Relaxed structures from a DFT study of the reaction Si(SiH3)4(g) → Si(SiH3)3* + SiH3* (dissociative adsorption) at neighbouring atoms of two dimers in one row (bare Si and bare Si) on otherwise H-covered Si(001)-2×1

They can include metastable forms and reference structures, such as a clean host or a free molecule. Learned potentials proposed many of the starting structures, and made any amorphous part.

A slab (H58Si117), relaxed in r2SCAN+rVV10 with the first 64 atoms held:
175
Lattice="15.3748 0 0 0 15.3748 0 0 0 27.5" pbc="T T F"
H 1.922 0.789 6
H 5.766 0.789 6
H 9.609 0.789 6
H 13.453 0.789 6
H 1.922 3.055 6
H 5.766 3.055 6
H 9.609 3.055 6
H 13.453 3.055 6
H 1.922 4.633 6
H 5.766 4.633 6
H 9.609 4.633 6
H 13.453 4.633 6
H 1.922 6.899 6
H 5.766 6.899 6
H 9.609 6.899 6
H 13.453 6.899 6
H 1.922 8.476 6
H 5.766 8.476 6
H 9.609 8.476 6
H 13.453 8.476 6
H 1.922 10.742 6
H 5.766 10.742 6
H 9.609 10.742 6
H 13.453 10.742 6
H 1.922 12.32 6
H 5.766 12.32 6
H 9.609 12.32 6
H 13.453 12.32 6
H 1.922 14.586 6
H 5.766 14.586 6
H 9.609 14.586 6
H 13.453 14.586 6
Si 1.922 1.922 6.968
Si 5.766 1.922 6.968
Si 9.609 1.922 6.968
Si 13.453 1.922 6.968
Si 1.922 5.766 6.968
Si 5.766 5.766 6.968
Si 9.609 5.766 6.968
Si 13.453 5.766 6.968
Si 1.922 9.609 6.968
Si 5.766 9.609 6.968
Si 9.609 9.609 6.968
Si 13.453 9.609 6.968
Si 1.922 13.453 6.968
Si 5.766 13.453 6.968
Si 9.609 13.453 6.968
Si 13.453 13.453 6.968
Si 0 1.922 8.327
Si 3.844 1.922 8.327
Si 7.687 1.922 8.327
Si 11.531 1.922 8.327
Si 0 5.766 8.327
Si 3.844 5.766 8.327
Si 7.687 5.766 8.327
Si 11.531 5.766 8.327
Si 0 9.609 8.327
Si 3.844 9.609 8.327
Si 7.687 9.609 8.327
Si 11.531 9.609 8.327
Si 0 13.453 8.327
Si 3.844 13.453 8.327
Si 7.687 13.453 8.327
Si 11.531 13.453 8.327
Si 3.878 -0.001 9.684
Si 7.653 0 9.683
Si 11.561 -0.001 9.683
Si 15.342 0.002 9.681
Si 3.876 3.844 9.682
Si 7.653 3.843 9.681
Si 11.572 3.843 9.676
Si 15.346 3.843 9.683
Si 3.88 7.69 9.688
Si 7.653 7.689 9.687
Si 11.56 7.69 9.685
Si 15.343 7.687 9.683
Si 3.879 11.53 9.688
Si 7.653 11.53 9.688
Si 11.557 11.53 9.688
Si 15.342 11.53 9.684
Si 9.616 3.838 10.939
Si 1.921 0.004 10.954
Si 1.924 3.845 10.959
Si 1.924 7.688 10.958
Si 9.605 7.693 10.965
Si 1.922 11.53 10.959
Si 9.603 11.524 10.971
Si 9.606 15.368 10.957
Si 13.453 0.005 11.119
Si 5.764 3.847 11.123
Si 13.457 3.842 11.121
Si 5.769 7.696 11.137
Si 13.452 7.685 11.12
Si 5.768 11.527 11.138
Si 13.45 11.531 11.123
Si 5.767 15.37 11.128
Si 1.923 1.923 12.274
Si 9.618 1.922 12.258
Si 1.926 5.767 12.275
Si 9.618 5.755 12.251
Si 1.923 9.608 12.276
Si 9.595 9.607 12.303
Si 9.597 13.449 12.282
Si 1.916 13.458 12.267
Si 5.761 1.923 12.519
Si 13.455 1.923 12.525
Si 5.767 5.768 12.528
Si 13.458 5.762 12.519
Si 13.45 9.606 12.519
Si 5.767 13.45 12.539
Si 13.451 13.46 12.515
Si 5.772 9.613 12.558
Si 7.8 1.93 13.735
Si 7.813 5.765 13.739
Si 11.423 5.755 13.747
Si 0.11 1.924 13.766
Si 3.735 1.923 13.769
Si 11.423 1.924 13.763
Si 0.11 5.765 13.764
Si 3.737 5.769 13.773
Si 0.102 9.606 13.76
Si 3.729 9.611 13.781
Si 7.797 9.618 13.832
Si 11.427 9.604 13.771
Si 7.795 13.447 13.796
Si 0.101 13.461 13.757
Si 3.726 13.458 13.761
Si 11.423 13.464 13.754
Si 0.714 0.001 14.985
Si 3.123 0.001 14.987
Si 8.406 0.022 14.966
Si 10.813 0.004 14.983
Si 0.719 3.845 14.987
Si 3.128 3.846 14.989
Si 8.403 3.841 14.967
Si 10.81 3.845 14.981
Si 0.709 7.688 14.985
Si 3.116 7.686 14.996
Si 8.417 7.663 15.007
Si 10.827 7.669 14.975
Si 0.693 11.535 14.972
Si 3.094 11.542 14.972
Si 10.837 11.543 14.969
Si 8.425 11.548 15.07
H 7.852 0.075 16.348
H 0.177 -0.001 16.378
H 11.347 0.002 16.377
H 0.182 3.845 16.38
H 3.663 3.845 16.383
H 7.851 3.82 16.353
H 11.343 3.853 16.375
H 11.385 7.626 16.358
H 0.169 7.687 16.377
H 3.637 7.677 16.394
H 0.163 11.537 16.368
H 3.592 11.571 16.373
H 11.401 11.563 16.352
H 3.656 15.371 16.381
H 5.36 9.621 17.029
H 6.229 6.668 17.073
Si 7.623 7.18 17.152
Si 7.946 11.499 17.379
H 8.493 6.111 17.709
H 10.234 9.244 17.717
Si 5.892 10.581 18.034
H 7.651 8.325 18.096
H 4.897 11.665 18.232
H 9.255 14.299 18.271
H 6.828 14.384 18.287
Si 9.647 10.35 18.517
Si 8.014 13.529 18.542
H 10.739 11.296 18.87
H 6.063 9.874 19.329
H 9.092 9.79 19.777
H 8.009 13.149 19.983

A slab (H58Si117), relaxed in r2SCAN+rVV10 with the first 64 atoms held:
175
Lattice="15.3748 0 0 0 15.3748 0 0 0 30" pbc="T T F"
H 1.922 0.789 6
H 5.766 0.789 6
H 9.609 0.789 6
H 13.453 0.789 6
H 1.922 3.055 6
H 5.766 3.055 6
H 9.609 3.055 6
H 13.453 3.055 6
H 1.922 4.633 6
H 5.766 4.633 6
H 9.609 4.633 6
H 13.453 4.633 6
H 1.922 6.899 6
H 5.766 6.899 6
H 9.609 6.899 6
H 13.453 6.899 6
H 1.922 8.476 6
H 5.766 8.476 6
H 9.609 8.476 6
H 13.453 8.476 6
H 1.922 10.742 6
H 5.766 10.742 6
H 9.609 10.742 6
H 13.453 10.742 6
H 1.922 12.32 6
H 5.766 12.32 6
H 9.609 12.32 6
H 13.453 12.32 6
H 1.922 14.586 6
H 5.766 14.586 6
H 9.609 14.586 6
H 13.453 14.586 6
Si 1.922 1.922 6.968
Si 5.766 1.922 6.968
Si 9.609 1.922 6.968
Si 13.453 1.922 6.968
Si 1.922 5.766 6.968
Si 5.766 5.766 6.968
Si 9.609 5.766 6.968
Si 13.453 5.766 6.968
Si 1.922 9.609 6.968
Si 5.766 9.609 6.968
Si 9.609 9.609 6.968
Si 13.453 9.609 6.968
Si 1.922 13.453 6.968
Si 5.766 13.453 6.968
Si 9.609 13.453 6.968
Si 13.453 13.453 6.968
Si 0 1.922 8.327
Si 3.844 1.922 8.327
Si 7.687 1.922 8.327
Si 11.531 1.922 8.327
Si 0 5.766 8.327
Si 3.844 5.766 8.327
Si 7.687 5.766 8.327
Si 11.531 5.766 8.327
Si 0 9.609 8.327
Si 3.844 9.609 8.327
Si 7.687 9.609 8.327
Si 11.531 9.609 8.327
Si 0 13.453 8.327
Si 3.844 13.453 8.327
Si 7.687 13.453 8.327
Si 11.531 13.453 8.327
Si 7.654 0 9.689
Si 11.559 0 9.687
Si 15.343 0 9.685
Si 3.871 3.843 9.683
Si 7.648 3.845 9.684
Si 11.556 3.847 9.688
Si 15.339 3.843 9.683
Si 3.878 7.687 9.684
Si 7.655 7.687 9.682
Si 11.57 7.682 9.676
Si 15.345 7.686 9.681
Si 3.877 11.534 9.682
Si 7.654 11.531 9.686
Si 11.567 11.535 9.679
Si 15.344 11.532 9.684
Si 3.884 15.372 9.692
Si 9.616 7.692 10.946
Si 9.616 11.552 10.95
Si 1.918 3.839 10.959
Si 9.596 3.845 10.967
Si 1.923 7.686 10.957
Si 1.924 11.533 10.958
Si 1.925 15.369 10.96
Si 9.605 15.368 10.966
Si 5.759 3.836 11.125
Si 13.449 3.837 11.123
Si 5.768 7.695 11.126
Si 13.455 7.687 11.119
Si 5.76 11.544 11.124
Si 13.455 11.538 11.12
Si 5.772 15.359 11.145
Si 13.451 15.372 11.123
Si 9.643 9.619 12.243
Si 1.92 1.916 12.276
Si 9.605 1.92 12.277
Si 1.914 5.763 12.271
Si 9.603 5.783 12.281
Si 1.926 9.608 12.27
Si 1.926 13.449 12.283
Si 9.585 13.452 12.296
Si 5.764 1.917 12.532
Si 13.449 1.917 12.528
Si 5.739 5.766 12.517
Si 13.455 5.762 12.515
Si 5.77 9.623 12.517
Si 13.457 9.612 12.511
Si 13.44 13.455 12.528
Si 5.796 13.439 12.566
Si 7.824 9.767 13.705
Si 0.106 1.915 13.767
Si 3.732 1.914 13.772
Si 7.795 1.903 13.772
Si 11.418 1.911 13.771
Si 7.755 5.733 13.779
Si 0.102 5.759 13.765
Si 3.72 5.76 13.773
Si 11.428 5.757 13.76
Si 0.104 9.609 13.752
Si 3.737 9.609 13.769
Si 11.439 9.653 13.757
Si 3.742 13.442 13.779
Si 7.818 13.353 13.842
Si 11.408 13.44 13.765
Si 0.1 13.452 13.761
Si 8.471 7.769 14.698
Si 10.865 7.707 14.947
Si 0.71 3.838 14.987
Si 3.118 3.835 14.99
Si 8.414 3.824 15.001
Si 10.821 3.84 14.988
Si 0.699 7.687 14.974
Si 3.103 7.687 14.98
Si 0.696 11.527 14.977
Si 3.099 11.522 14.989
Si 10.758 11.536 14.994
Si 8.392 15.344 14.987
Si 0.715 15.368 14.988
Si 3.124 15.366 14.993
Si 10.803 15.362 14.987
Si 8.341 11.486 15.256
H 5.842 9.071 15.935
H 11.444 11.538 16.322
H 3.655 0.002 16.389
H 7.879 0.036 16.388
H 0.173 3.842 16.38
H 3.653 3.844 16.385
H 7.877 3.845 16.394
H 11.353 3.856 16.383
H 0.169 7.69 16.371
H 3.607 7.679 16.386
H 11.257 7.676 16.385
H 8.036 8.085 16.358
H 0.16 11.518 16.371
H 3.589 11.49 16.398
H 0.176 15.371 16.381
H 11.345 15.373 16.379
H 5.723 12.449 16.796
Si 6.716 8.655 17.055
H 6.222 7.365 17.608
H 10.244 9.503 17.722
H 7.626 13.353 18.028
Si 6.494 12.399 18.059
Si 7.289 10.267 18.63
Si 9.624 10.278 18.826
H 10.12 11.675 18.793
H 5.583 12.808 19.171
H 10.023 9.654 20.117
H 4.885 9.48 20.588
Si 6.369 9.529 20.664
H 6.871 8.168 20.983
H 6.76 10.449 21.763

A slab (H58Si117), relaxed in r2SCAN+rVV10 with the first 64 atoms held:
175
Lattice="15.3748 0 0 0 15.3748 0 0 0 30" pbc="T T F"
H 1.922 0.789 6
H 5.766 0.789 6
H 9.609 0.789 6
H 13.453 0.789 6
H 1.922 3.055 6
H 5.766 3.055 6
H 9.609 3.055 6
H 13.453 3.055 6
H 1.922 4.633 6
H 5.766 4.633 6
H 9.609 4.633 6
H 13.453 4.633 6
H 1.922 6.899 6
H 5.766 6.899 6
H 9.609 6.899 6
H 13.453 6.899 6
H 1.922 8.476 6
H 5.766 8.476 6
H 9.609 8.476 6
H 13.453 8.476 6
H 1.922 10.742 6
H 5.766 10.742 6
H 9.609 10.742 6
H 13.453 10.742 6
H 1.922 12.32 6
H 5.766 12.32 6
H 9.609 12.32 6
H 13.453 12.32 6
H 1.922 14.586 6
H 5.766 14.586 6
H 9.609 14.586 6
H 13.453 14.586 6
Si 1.922 1.922 6.968
Si 5.766 1.922 6.968
Si 9.609 1.922 6.968
Si 13.453 1.922 6.968
Si 1.922 5.766 6.968
Si 5.766 5.766 6.968
Si 9.609 5.766 6.968
Si 13.453 5.766 6.968
Si 1.922 9.609 6.968
Si 5.766 9.609 6.968
Si 9.609 9.609 6.968
Si 13.453 9.609 6.968
Si 1.922 13.453 6.968
Si 5.766 13.453 6.968
Si 9.609 13.453 6.968
Si 13.453 13.453 6.968
Si 0 1.922 8.327
Si 3.844 1.922 8.327
Si 7.687 1.922 8.327
Si 11.531 1.922 8.327
Si 0 5.766 8.327
Si 3.844 5.766 8.327
Si 7.687 5.766 8.327
Si 11.531 5.766 8.327
Si 0 9.609 8.327
Si 3.844 9.609 8.327
Si 7.687 9.609 8.327
Si 11.531 9.609 8.327
Si 0 13.453 8.327
Si 3.844 13.453 8.327
Si 7.687 13.453 8.327
Si 11.531 13.453 8.327
Si 7.654 0.001 9.687
Si 11.559 0 9.687
Si 15.341 0 9.686
Si 3.871 3.843 9.683
Si 7.649 3.845 9.684
Si 11.556 3.846 9.688
Si 15.339 3.843 9.683
Si 3.878 7.687 9.684
Si 7.657 7.686 9.682
Si 11.571 7.683 9.677
Si 15.344 7.687 9.682
Si 3.877 11.533 9.682
Si 7.654 11.531 9.685
Si 11.566 11.534 9.68
Si 15.343 11.532 9.684
Si 3.883 15.372 9.691
Si 9.617 7.692 10.946
Si 9.615 11.55 10.95
Si 1.918 3.84 10.959
Si 9.597 3.841 10.967
Si 1.923 7.687 10.957
Si 1.924 11.533 10.957
Si 1.923 15.371 10.958
Si 9.604 15.367 10.966
Si 5.759 3.835 11.125
Si 13.449 3.837 11.123
Si 5.769 7.695 11.125
Si 13.455 7.69 11.122
Si 5.76 11.543 11.124
Si 13.454 11.538 11.121
Si 5.773 15.36 11.142
Si 13.45 15.37 11.126
Si 9.638 9.617 12.246
Si 1.92 1.917 12.276
Si 9.603 1.917 12.28
Si 1.916 5.764 12.272
Si 9.608 5.78 12.278
Si 1.925 9.609 12.271
Si 1.924 13.451 12.279
Si 9.583 13.451 12.294
Si 5.765 1.917 12.533
Si 13.448 1.917 12.528
Si 5.74 5.766 12.515
Si 13.455 5.763 12.515
Si 5.773 9.621 12.517
Si 13.455 9.616 12.517
Si 13.438 13.452 12.532
Si 5.799 13.442 12.561
Si 7.822 9.775 13.714
Si 0.105 1.916 13.767
Si 3.732 1.915 13.771
Si 7.794 1.899 13.778
Si 11.418 1.909 13.772
Si 7.758 5.729 13.771
Si 0.102 5.76 13.764
Si 3.722 5.762 13.775
Si 11.429 5.757 13.762
Si 0.106 9.613 13.756
Si 3.739 9.61 13.766
Si 11.433 9.659 13.761
Si 7.817 13.346 13.839
Si 3.744 13.448 13.768
Si 11.403 13.435 13.767
Si 0.102 13.451 13.763
Si 8.474 7.765 14.683
Si 10.864 7.709 14.947
Si 0.71 3.839 14.986
Si 3.119 3.836 14.99
Si 8.415 3.824 15
Si 10.821 3.838 14.988
Si 0.697 7.689 14.974
Si 3.101 7.69 14.979
Si 0.71 11.53 14.983
Si 3.117 11.528 14.982
Si 10.731 11.539 14.998
Si 8.39 15.334 14.99
Si 0.715 15.368 14.987
Si 3.124 15.366 14.99
Si 10.802 15.359 14.987
Si 8.308 11.492 15.282
H 5.863 8.979 15.916
H 11.428 11.543 16.321
H 7.878 0.006 16.394
H 0.174 3.843 16.38
H 3.653 3.844 16.385
H 7.876 3.853 16.393
H 11.352 3.855 16.384
H 0.169 7.69 16.371
H 3.599 7.685 16.389
H 11.243 7.685 16.39
H 8.064 8.027 16.369
H 0.177 11.521 16.377
H 3.639 11.507 16.381
H 0.179 15.371 16.381
H 3.657 15.373 16.385
H 11.344 15.37 16.379
Si 6.69 8.466 17.031
H 6.195 7.123 17.435
H 5.862 12.522 17.402
H 10.146 9.663 17.727
H 9.645 11.915 18.509
Si 5.798 11.82 18.704
Si 7.17 9.924 18.786
Si 9.448 10.468 18.76
H 4.398 11.43 19.008
H 6.281 12.723 19.782
H 10.025 10.126 20.09
Si 6.686 8.719 20.739
H 7.531 7.498 20.798
H 5.258 8.309 20.763
H 6.969 9.552 21.936

A slab (H58Si117), relaxed in r2SCAN+rVV10 with the first 64 atoms held:
175
Lattice="15.3748 0 0 0 15.3748 0 0 0 30" pbc="T T F"
H 1.922 0.789 6
H 5.766 0.789 6
H 9.609 0.789 6
H 13.453 0.789 6
H 1.922 3.055 6
H 5.766 3.055 6
H 9.609 3.055 6
H 13.453 3.055 6
H 1.922 4.633 6
H 5.766 4.633 6
H 9.609 4.633 6
H 13.453 4.633 6
H 1.922 6.899 6
H 5.766 6.899 6
H 9.609 6.899 6
H 13.453 6.899 6
H 1.922 8.476 6
H 5.766 8.476 6
H 9.609 8.476 6
H 13.453 8.476 6
H 1.922 10.742 6
H 5.766 10.742 6
H 9.609 10.742 6
H 13.453 10.742 6
H 1.922 12.32 6
H 5.766 12.32 6
H 9.609 12.32 6
H 13.453 12.32 6
H 1.922 14.586 6
H 5.766 14.586 6
H 9.609 14.586 6
H 13.453 14.586 6
Si 1.922 1.922 6.968
Si 5.766 1.922 6.968
Si 9.609 1.922 6.968
Si 13.453 1.922 6.968
Si 1.922 5.766 6.968
Si 5.766 5.766 6.968
Si 9.609 5.766 6.968
Si 13.453 5.766 6.968
Si 1.922 9.609 6.968
Si 5.766 9.609 6.968
Si 9.609 9.609 6.968
Si 13.453 9.609 6.968
Si 1.922 13.453 6.968
Si 5.766 13.453 6.968
Si 9.609 13.453 6.968
Si 13.453 13.453 6.968
Si 0 1.922 8.327
Si 3.844 1.922 8.327
Si 7.687 1.922 8.327
Si 11.531 1.922 8.327
Si 0 5.766 8.327
Si 3.844 5.766 8.327
Si 7.687 5.766 8.327
Si 11.531 5.766 8.327
Si 0 9.609 8.327
Si 3.844 9.609 8.327
Si 7.687 9.609 8.327
Si 11.531 9.609 8.327
Si 0 13.453 8.327
Si 3.844 13.453 8.327
Si 7.687 13.453 8.327
Si 11.531 13.453 8.327
Si 3.883 -0.001 9.689
Si 7.655 0 9.686
Si 11.561 0 9.683
Si 3.872 3.843 9.682
Si 7.651 3.845 9.683
Si 11.562 3.846 9.685
Si 15.341 3.844 9.683
Si 3.88 7.688 9.685
Si 7.657 7.686 9.685
Si 11.569 7.686 9.68
Si 15.344 7.687 9.684
Si 3.874 11.533 9.681
Si 7.652 11.531 9.685
Si 11.56 11.53 9.686
Si 15.34 11.532 9.684
Si 15.34 15.373 9.683
Si 1.92 3.842 10.959
Si 9.604 3.838 10.961
Si 1.925 7.689 10.959
Si 9.616 7.693 10.953
Si 1.92 11.534 10.956
Si 9.605 11.541 10.962
Si 1.922 15.369 10.954
Si 9.608 15.363 10.959
Si 5.76 3.836 11.122
Si 13.453 3.841 11.124
Si 5.77 7.696 11.13
Si 13.454 7.695 11.124
Si 5.758 11.545 11.122
Si 13.452 11.537 11.124
Si 5.772 15.363 11.137
Si 13.45 15.364 11.122
Si 1.917 1.916 12.269
Si 9.604 1.913 12.27
Si 1.922 5.766 12.275
Si 9.622 5.773 12.273
Si 1.923 9.613 12.273
Si 9.618 9.609 12.274
Si 1.923 13.452 12.277
Si 9.589 13.452 12.291
Si 5.766 1.92 12.528
Si 13.449 1.913 12.516
Si 5.744 5.761 12.517
Si 13.46 5.769 12.517
Si 5.77 9.625 12.52
Si 13.453 9.619 12.525
Si 13.434 13.45 12.538
Si 5.796 13.447 12.553
Si 0.101 1.912 13.759
Si 3.73 1.912 13.761
Si 7.797 1.903 13.771
Si 11.422 1.901 13.754
Si 7.772 5.729 13.757
Si 0.107 5.769 13.766
Si 3.728 5.762 13.782
Si 11.439 5.762 13.77
Si 0.109 9.615 13.765
Si 3.74 9.62 13.763
Si 11.428 9.668 13.768
Si 7.791 9.794 13.76
Si 3.743 13.45 13.763
Si 7.817 13.361 13.82
Si 11.401 13.428 13.779
Si 0.102 13.45 13.763
Si 8.473 7.768 14.67
Si 10.857 7.719 14.946
Si 0.696 3.837 14.975
Si 3.099 3.828 14.974
Si 8.438 3.825 14.986
Si 10.842 3.827 14.974
Si 0.717 7.693 14.984
Si 3.126 7.699 14.981
Si 0.718 11.534 14.988
Si 3.126 11.535 14.989
Si 10.707 11.538 15.017
Si 8.39 15.341 14.981
Si 0.715 15.37 14.984
Si 3.123 15.368 14.984
Si 10.801 15.362 14.982
Si 8.28 11.536 15.297
H 5.712 5.527 16.319
H 7.88 7.806 16.327
H 11.391 11.523 16.348
H 0.18 0.002 16.378
H 3.657 0.005 16.379
H 7.875 0.012 16.384
H 11.342 0.011 16.374
H 0.17 3.838 16.373
H 3.599 3.8 16.381
H 7.91 3.844 16.386
H 11.384 3.812 16.366
H 0.187 7.689 16.381
H 3.659 7.711 16.379
H 11.226 7.721 16.393
H 0.18 11.529 16.381
H 3.662 11.528 16.383
H 9.859 5.674 17.374
H 6.253 9.211 17.435
Si 7.483 8.436 17.714
Si 5.572 5.266 17.776
H 5.707 3.813 18.044
H 8.62 9.305 18.09
H 4.24 5.735 18.232
Si 9.349 5.461 18.751
Si 7.239 6.458 18.912
H 9.283 4.006 19.034
H 10.282 6.111 19.708
Si 6.625 6.931 21.117
H 5.342 7.677 21.13
H 7.673 7.752 21.774
H 6.457 5.665 21.872
